dissociation step *CH₃OH → *CH₃ + *OH on the (110) facet of CoSi₂ terminated by both Co and Si | harmonic transition-state theory on r2SCAN+rVV10//rev-vdW-DF2 (remark: the same calculation in rev-vdW-DF2 missed its lab check on barriers) | log10 of the forward rate constant in s⁻¹ (200 °C) 3.6 | log10 of the forward rate constant in s⁻¹ (300 °C) 5.5 | log10 of the forward rate constant in s⁻¹ (400 °C) 6.8 | log10 of the backward rate constant in s⁻¹ (300 °C, per site at unit coverages) -7.9 | log10 of the reaction probability per collision from the gas (300 °C) -4.3
the reaction Ir(MeCp)(cod)* → Ir(MeCp)* + cod* on Ir(111) precovered with 5.6 NH per nm², 1.61 nm² cell, cod: 1,5-cyclooctadiene | harmonic transition-state theory on optB88-vdW//rev-vdW-DF2 (remark: the same calculation in rev-vdW-DF2 missed its lab check on clean surfaces' barriers; the layer has a lower arrangement that the search missed; the search may have missed a lower arrangement of the layer; the path may rise further; only an estimate, as no saddle converged; may be too fast, as any rise to the separated fragments isn't counted) | log10 of the forward rate constant in s⁻¹ (200 °C) -9.2 | log10 of the forward rate constant in s⁻¹ (300 °C) -5.2 | log10 of the forward rate constant in s⁻¹ (400 °C) -2.3 | log10 of the reaction probability per collision from the gas (300 °C, if the layer doesn't block it) -12.4
reaction Ru(PhEt)* + O* → Ru(cyclo[C(CH2CH2)CHCHCHCHCH])* + OH* on Ru(10-15), PhEt: ethylbenzene | harmonic transition-state theory on optB88-vdW//rev-vdW-DF2 (remark: the same calculation in rev-vdW-DF2 missed its lab check on barriers; an adsorbate's ring lies on the surface, and has nearly left its metal) | log10 of the forward rate constant in s⁻¹ (200 °C, per site at unit coverages) -6.3 | log10 of the forward rate constant in s⁻¹ (300 °C, per site at unit coverages) -3.1 | log10 of the forward rate constant in s⁻¹ (400 °C, per site at unit coverages) -0.8
reaction Rh(C2H4)2(acac)* → Rh(C2H4)2* + acac* on Rh(111) precovered with 10.2 Si per nm², 1.57 nm² cell, acac: acetylacetonate | harmonic transition-state theory on r2SCAN+rVV10//rev-vdW-DF2 (remark: the same calculation in rev-vdW-DF2 missed its lab check on clean surfaces' barriers; the surface itself rearranges; a bond is so stretched that an adsorbate may be little more than its pieces; an adsorbed state may be short-lived; the saddle has no imaginary mode on a rigid slab; the slab's lower magnetic state isn't used; may be too fast, as any rise to the separated fragments isn't counted) | log10 of the forward rate constant in s⁻¹ (200 °C) 11.3 | log10 of the forward rate constant in s⁻¹ (300 °C) 11.6 | log10 of the forward rate constant in s⁻¹ (400 °C) 11.8
H₂* → 2 H* on Al/Ni-terminated NiAl(110) with 7.5 I atoms per nm² preadsorbed, A = 0.94 nm² | harmonic transition-state theory on rev-vdW-DF2 (remark: this method missed its lab check on clean surfaces' barriers; getting through the layer probably has a higher barrier) | log10 of the forward rate constant in s⁻¹ (200 °C) 4.5 | log10 of the forward rate constant in s⁻¹ (300 °C) 5.5 | log10 of the forward rate constant in s⁻¹ (400 °C) 6.1 | log10 of the backward rate constant in s⁻¹ (300 °C, per site at unit coverages) 9.4 | log10 of the reaction probability per collision from the gas (300 °C, if the layer doesn't block it) -6.4
the reaction NH3* → NH2* + H* on Al-terminated D023-ZrAl3(110) | harmonic transition-state theory on rev-vdW-DF2 (remark: this method missed its lab check on barriers) | log10 of the forward rate constant in s⁻¹ (200 °C) 3.7 | log10 of the forward rate constant in s⁻¹ (300 °C) 5.2 | log10 of the forward rate constant in s⁻¹ (400 °C) 6.3 | log10 of the backward rate constant in s⁻¹ (300 °C, per site at unit coverages) -2.3 | log10 of the reaction probability per collision from the gas (300 °C) -2.3
CH₃C(O)CHC(CH₂)O* ⟶ CH₃C(O)CHCCH₂* + O* on a 15.8 nm⁻² Si-precovered, Si-terminated PtSi(011) surface (b < a < c), A = 1.58 nm² | harmonic transition-state theory on optB88-vdW//rev-vdW-DF2 (remark: the same calculation in rev-vdW-DF2 missed its lab check on clean surfaces' barriers; the surface itself rearranges; the layer rearranges into a higher form than its reference, and a lower one may exist; the search may have missed a lower arrangement of the layer; the barrier may be too low, as DFT didn't follow the whole path) | log10 of the forward rate constant in s⁻¹ (200 °C) 7.7 | log10 of the forward rate constant in s⁻¹ (300 °C) 8.7 | log10 of the forward rate constant in s⁻¹ (400 °C) 9.5 | log10 of the backward rate constant in s⁻¹ (300 °C, per site at unit coverages) 4.0
the reaction TiCpCl3* + SiH3* → TiCpCl2* + SiH3Cl* on Si/Ti-terminated Ti5Si3(0001) | harmonic transition-state theory on r2SCAN+rVV10//rev-vdW-DF2 (remark: the same calculation in rev-vdW-DF2 missed its lab check on barriers; run without spin, with rev-vdW-DF2's change with spin added; the program warned about an electronic state) | log10 of the forward rate constant in s⁻¹ (200 °C, per site at unit coverages) -11.8 | log10 of the forward rate constant in s⁻¹ (300 °C, per site at unit coverages) -7.5 | log10 of the forward rate constant in s⁻¹ (400 °C, per site at unit coverages) -4.5
surface reaction SiH₂I₂_ad → SiH₂I_ad + I_ad on Si-terminated NbSi₂(10-12) in the presence of 6.5 coadsorbed Br per nm², A = 1.53 nm² | harmonic transition-state theory on RPBE//rev-vdW-DF2 (remark: the surface itself rearranges; the layer rearranges into a higher form than its reference, and a lower one may exist; the barrier may be too low, as DFT didn't follow the whole path; the reactant is unbound in this method, so this means little) | log10 of the forward rate constant in s⁻¹ (200 °C) -14.6 | log10 of the forward rate constant in s⁻¹ (300 °C) -10.0 | log10 of the forward rate constant in s⁻¹ (400 °C) -6.7
reaction Hf(CH3O)(MeCp)2(CH3)(NH)* → Hf(CH3O)(MeCp)2(CH3)* + NH* on Hf/N-terminated HfN(100) | harmonic transition-state theory on optB88-vdW//rev-vdW-DF2 (remark: the same calculation in rev-vdW-DF2 missed its lab check on barriers) | log10 of the forward rate constant in s⁻¹ (200 °C) -5.2 | log10 of the forward rate constant in s⁻¹ (300 °C) -2.1 | log10 of the forward rate constant in s⁻¹ (400 °C) 0.0 | log10 of the backward rate constant in s⁻¹ (300 °C, per site at unit coverages) -0.5
reaction SiI* + H* → HI* + Si* on Mo/Si-terminated tetragonal MoSi2(110) | harmonic transition-state theory on optB88-vdW//rev-vdW-DF2 (remark: the same calculation in rev-vdW-DF2 missed its lab check on barriers; no saddle was found on the path) | log10 of the forward rate constant in s⁻¹ (200 °C, per site at unit coverages) -3.1 | log10 of the forward rate constant in s⁻¹ (300 °C, per site at unit coverages) -0.1 | log10 of the forward rate constant in s⁻¹ (400 °C, per site at unit coverages) 2.1 | log10 of the backward rate constant in s⁻¹ (300 °C, per site at unit coverages) 7.4
SiCl₄* → SiCl₃* + Cl* on the Ni-terminated (100) surface of δ-Ni₂Si (b < a < c setting) with 5.7 CO/nm² preadsorbed, A = 1.05 nm² | harmonic transition-state theory on RPBE//rev-vdW-DF2 (remark: the layer rearranges into a higher form than its reference, and a lower one may exist; may be too fast, as any rise to the separated fragments isn't counted; the reactant is unbound in this method, so this means little) | log10 of the forward rate constant in s⁻¹ (200 °C) -0.9 | log10 of the forward rate constant in s⁻¹ (300 °C) 1.3 | log10 of the forward rate constant in s⁻¹ (400 °C) 2.9
SiCl₃–Cl bond-breaking step SiCl₄* → SiCl₃* + Cl* on Si-terminated Mo₃Si(110) with 3.7 N(CH₃)₂ nm⁻² preadsorbed, A = 1.35 nm² | harmonic transition-state theory on RPBE//rev-vdW-DF2 (remark: the search may have missed a lower arrangement of the layer; DFT didn't follow the whole path; may be too fast, as any rise to the separated fragments isn't counted; the reactant is unbound in this method, so this means little) | log10 of the forward rate constant in s⁻¹ (200 °C) -15.8 | log10 of the forward rate constant in s⁻¹ (300 °C) -11.1 | log10 of the forward rate constant in s⁻¹ (400 °C) -7.7
the reaction Ru(cyclo[CCHCHCHCH])* → Ru* + cyclo[CCHCHCHCH]* on Al/Ru-terminated RuAl(110) | harmonic transition-state theory on optB88-vdW//rev-vdW-DF2 (remark: the same calculation in rev-vdW-DF2 missed its lab check on barriers; an adsorbate's ring lies on the surface, and has nearly left its metal; no saddle, and the path may rise further) | log10 of the forward rate constant in s⁻¹ (200 °C) -3.8 | log10 of the forward rate constant in s⁻¹ (300 °C) -0.8 | log10 of the forward rate constant in s⁻¹ (400 °C) 1.3
the reaction Al(CH3)* → Al* + CH3* on Al/Rh-terminated RhAl(110) precovered with 5.9 P per nm², 1.01 nm² cell | harmonic transition-state theory on optB88-vdW//rev-vdW-DF2 (remark: the same calculation in rev-vdW-DF2 missed its lab check on clean surfaces' barriers; the surface itself rearranges; the barrier may be too low, as DFT didn't follow the whole path) | log10 of the forward rate constant in s⁻¹ (200 °C) -2.2 | log10 of the forward rate constant in s⁻¹ (300 °C) 0.3 | log10 of the forward rate constant in s⁻¹ (400 °C) 2.1 | log10 of the backward rate constant in s⁻¹ (300 °C, per site at unit coverages) 3.0
reaction Cu(hfac)(vtms)* → Cu(CF3C(O)CC(CF3)O)(vtms)* + H* on Al-terminated θ-CuAl2(001) precovered with 5.5 C2H5 per nm², 1.83 nm² cell, hfac: hexafluoroacetylacetonate, vtms: vinyltrimethylsilane, SiC5H12 | harmonic transition-state theory on rev-vdW-DF2 (remark: this method missed its lab check on clean surfaces' barriers; the surface itself rearranges; it may split as it lands; the layer rearranges into a higher form than its reference, and a lower one may exist; may be too fast, as any rise to the separated fragments isn't counted) | log10 of the forward rate constant in s⁻¹ (200 °C) -20.9 | log10 of the forward rate constant in s⁻¹ (300 °C) -15.4 | log10 of the forward rate constant in s⁻¹ (400 °C) -11.5